ωB97M-V/SMD//B3LYP-D4 predicts that the aqueous cleavage of the Si-O bond of Si(C2H5)(OH)2-OSiH3 (a cluster model of a low-k film or a silane's monolayer) by HF with H3O⁺ (3 further explicit waters, etchant at 1 mol/L, its parts already together, associative path) (remark: this method missed its lab check) has a ΔG of the reactant complex vs. separated reactants (25 °C) of 16.2 kJ mol⁻¹, a relative Gibbs free energy of TS1 (Si-F bond forming and 3 H transfers, 25 °C, separated reactants set to zero) of 63.4 kJ mol⁻¹, a ΔG for forming the first intermediate, an adduct, from the separate reactants at 25 °C of 25.8 kJ mol⁻¹, a TS2 free energy referenced to the free reactants (H-transfer step, T = 25 °C) of 52.3 kJ mol⁻¹, a ΔG(IM2) relative to isolated reactants (adduct, T = 25 °C) of 41.5 kJ mol⁻¹ and a G_rel of the 3rd TS (Si–O bond scission with H transfer, T = 25 °C, zero at isolated reactants) of 45.7 kJ mol⁻¹.
ωB97M-V/SMD//B3LYP-D4 gives the reaction Si(OH)2F-OSiH3 + HF + CH3COOH (aq, Si-O cleavage, SiO2 cluster model) (associative mechanism, 3 additional explicit waters, preformed etchant complex at 1 mol/L) (remark: this method missed its lab check) a ΔG of the reactant complex vs. separated reactants (25 °C) of 21.8 kJ mol⁻¹, a Gibbs energy of activation Δ‡G for TS1 measured from the isolated reactants (formation of the Si-F bond, 25 °C) of 42.2 kJ mol⁻¹, a ΔG for forming the first intermediate, an adduct, from the separate reactants at 25 °C of 14.0 kJ mol⁻¹, a TS2 free energy referenced to the free reactants (H-transfer step, T = 25 °C) of 29.7 kJ mol⁻¹, a ΔG(IM2) relative to isolated reactants (adduct, T = 25 °C) of 28.6 kJ mol⁻¹ and a ΔG(separated reactants → Si-O cleavage TS3) at 25 °C of 29.4 kJ mol⁻¹.
ωB97M-V/C-PCM//B3LYP-D4 predicts that OH⁻-mediated Si–O bond scission in the SiO2 model cluster Si(OH)F2-OSi(OH)3 in water (extra explicit waters: 3, etchant: 1 M, mechanism: associative) (remark: this method missed its lab check) has a ΔG of the reactant complex vs. separated reactants (25 °C) of -56.6 kJ mol⁻¹, a G(TS1) − G(separated reactants) for Si–O bond formation with H transfer at 25 °C of -18.2 kJ mol⁻¹, a free energy of the adduct intermediate relative to the isolated reactants at 25 °C of -74.1 kJ mol⁻¹, a free energy of the second transition state (Si–O bond breaking) relative to the isolated reactants at 25 °C of -17.5 kJ mol⁻¹ and a relative free energy of the product complex (PC) at 25 °C, with the sum of the isolated reactants set to zero of -63.8 kJ mol⁻¹.
PBE0-D3(BJ)/SMD//B3LYP-D4 gives acid hydrolysis of the Sn–O bond in the SnO2 cluster model Sn(OH)3-OSn(OH)3 by aqueous H3O⁺ (1 further explicit water, etchant at 1 mol/L, hydrolysis) (remark: this method missed its lab check; includes the metal's uptake of water; the metal may hold too few waters; with so few waters the separated reactants lie too high, so the etchant seems too reactive; forms with a further bridge, which can be much lower, were left out) a ΔG of the reactant complex vs. separated reactants (25 °C) of -40.3 kJ mol⁻¹, a free energy change from the separate reactants to the Sn-O bond-breaking transition state at 25 °C of -8.1 kJ mol⁻¹ and a relative free energy of the product complex (PC) at 25 °C, with the sum of the isolated reactants set to zero of -13.1 kJ mol⁻¹.
PBE0-D3(BJ)/SMD//B3LYP-D4 gives the aqueous cleavage of the Si-Ge bond of SiH2(GeH3)-GeH3 (a cluster model of SiGe) by H3PO4 (3 further explicit waters, etchant at 1 mol/L, direct path with no adduct) (remark: this method missed its lab check) a ΔG of the reactant complex vs. separated reactants (25 °C) of 27.7 kJ mol⁻¹, a G_rel of the first TS (Si-O forming, Si-Ge breaking) at 25 °C, referenced to the free reactants of 118.6 kJ mol⁻¹, a relative Gibbs energy ΔG of the intermediate (bond cleaved, incoming group bound to the central atom, 25 °C, separated reactants as zero) of 104.2 kJ mol⁻¹ and a relative free energy of the product complex (PC) at 25 °C, with the sum of the isolated reactants set to zero of -19.1 kJ mol⁻¹.
ωB97M-V/C-PCM//B3LYP-D4 gives F⁻-promoted hydrolytic cleavage of the Si–N bond of Si(OH)3-N(SiH3)2 (a cluster representing silicon nitride) in water (microsolvated by 3 additional H2O, c(etchant) = 1 mol/L, direct path without an adduct) (remark: this method missed its lab check) a ΔG of the reactant complex vs. separated reactants (25 °C) of -1.9 kJ mol⁻¹, a Gibbs energy of activation Δ‡G at 25 °C referenced to the separated reactants (Si–O bond making, Si–N bond breaking, hydrogen transfer) of 92.3 kJ mol⁻¹ and a relative free energy of the product complex (PC) at 25 °C, with the sum of the isolated reactants set to zero of -18.6 kJ mol⁻¹.
r2SCAN-D4/SMD//B3LYP-D4 predicts that Y(OH)F(H2O)–OY(OH)2(H2O) + H2O (aqueous Y–O cleavage, Y2O3 cluster model) (hydrolysis in pure water, 3 additional explicit water molecules) (remark: this method missed its lab check; includes the metal's uptake of water; the metal may hold too few waters; forms with a further bridge, which can be much lower, were left out) has a ΔG of the reactant complex vs. separated reactants (25 °C) of -78.2 kJ mol⁻¹, a free energy change from the separate reactants to the Y-O bond-breaking transition state at 25 °C of -39.8 kJ mol⁻¹ and a relative free energy of the product complex (PC) at 25 °C, with the sum of the isolated reactants set to zero of -56.2 kJ mol⁻¹.
r2SCAN-D4/SMD//B3LYP-D4 gives the aqueous cleavage of the Si-O bond of Si(OH)3-OGa(OH)2(H2O) (a cluster model of a silicate of Ga) by HF2⁻ (3 further explicit waters, etchant at 1 mol/L, associative path) (remark: this method missed its lab check; includes the metal's uptake of water; the metal may hold too few waters; forms with a further bridge, which can be much lower, were left out) a ΔG of the reactant complex vs. separated reactants (25 °C) of -30.7 kJ mol⁻¹, a ΔG for forming the first intermediate, an adduct, from the separate reactants at 25 °C of 13.7 kJ mol⁻¹, a free energy of the second transition state (2 hydrogen transfers) with respect to the isolated reactants at 25 °C of 11.2 kJ mol⁻¹, a ΔG(IM2) relative to isolated reactants (adduct, T = 25 °C) of -7.6 kJ mol⁻¹, a ΔG(separated reactants → Si-O cleavage TS3) at 25 °C of 2.3 kJ mol⁻¹ and a relative free energy of the product complex (PC) at 25 °C, with the sum of the isolated reactants set to zero of -32.1 kJ mol⁻¹.
ωB97M-V/SMD//B3LYP-D4 gives Si-Si bond cleavage in Si(SiH3)2(OH)-SiH3 (a cluster model of silicon) by F⁻ in aqueous solution (extra explicit waters: 6, etchant: 1 M, mechanism: associative) (remark: this method missed its lab check) a ΔG of the reactant complex vs. separated reactants (25 °C) of 14.2 kJ mol⁻¹, a Gibbs energy of activation Δ‡G for TS1 measured from the isolated reactants (formation of the Si-F bond, 25 °C) of 44.3 kJ mol⁻¹, a ΔG for forming the first intermediate, an adduct, from the separate reactants at 25 °C of 27.8 kJ mol⁻¹, a second-intermediate free energy referenced to the free reactants (bond broken, entering group bonded to the centre, 25 °C) of 51.7 kJ mol⁻¹ and a relative free energy of the product complex (PC) at 25 °C, with the sum of the isolated reactants set to zero of -70.7 kJ mol⁻¹.
ωB97M-V/SMD//B3LYP-D4 predicts that the aqueous cleavage of the Si-F bond of Si(OH)3-F by acid hydrolysis with H3O⁺ (3 further explicit waters, etchant at 1 mol/L, associative path) (remark: this method missed its lab check; probably too high, as the hydronium must stay beside the bond) has a ΔG of the reactant complex vs. separated reactants (25 °C) of 29.5 kJ mol⁻¹, a Gibbs energy of activation Δ‡G for TS1 measured from the isolated reactants (formation of the Si-O bond, 25 °C) of 61.2 kJ mol⁻¹, a free energy of the adduct intermediate relative to the isolated reactants at 25 °C of 60.0 kJ mol⁻¹, a Gibbs free energy of TS2 (Si–F bond cleavage with 2 H transfers) relative to the separated reactants at 25 °C of 97.9 kJ mol⁻¹ and a relative free energy of the product complex (PC) at 25 °C, with the sum of the isolated reactants set to zero of 63.0 kJ mol⁻¹.
PBE0-D3(BJ)/SMD//B3LYP-D4 predicts that the aqueous cleavage of the Ge-O bond of GeF3-OSiH3 (a cluster model of SiGe's oxide) by H2O2 (keeping its O-O bond) (extra explicit waters: 3, etchant: 1 M, mechanism: associative) (remark: this method missed its lab check) has a ΔG of the reactant complex vs. separated reactants (25 °C) of 33.7 kJ mol⁻¹, a ΔG for forming the first intermediate, an adduct, from the separate reactants at 25 °C of -9.7 kJ mol⁻¹, a Gibbs free energy of TS2 (Ge–O bond formation) relative to the separated reactants at 25 °C of 3.8 kJ mol⁻¹, a ΔG(IM2) relative to isolated reactants (adduct, T = 25 °C) of -12.2 kJ mol⁻¹, a G(INT3, adduct) − G(separated reactants) at 25 °C of -14.6 kJ mol⁻¹ and a free energy of the Ge–O bond-breaking transition state TS4 relative to the isolated reactants at 25 °C of 12.9 kJ mol⁻¹.
ωB97M-V/SMD//B3LYP-D4 predicts that aqueous-phase Ge–H bond breaking by F⁻ attack on a GeH(GeH3)(OH)–H cluster representing germanium (extra explicit waters: 3, etchant: 1 M, mechanism: associative) (remark: this method missed its lab check) has a ΔG of the reactant complex vs. separated reactants (25 °C) of 28.3 kJ mol⁻¹, a Gibbs energy of activation Δ‡G for TS1 measured from the isolated reactants (formation of the Ge-F bond, 25 °C) of 101.8 kJ mol⁻¹, a ΔG for forming the first intermediate, an adduct, from the separate reactants at 25 °C of 62.3 kJ mol⁻¹, a second-intermediate free energy referenced to the free reactants (bond broken, entering group bonded to the centre, 25 °C) of 141.7 kJ mol⁻¹ and a relative free energy of the product complex (PC) at 25 °C, with the sum of the isolated reactants set to zero of 27.0 kJ mol⁻¹.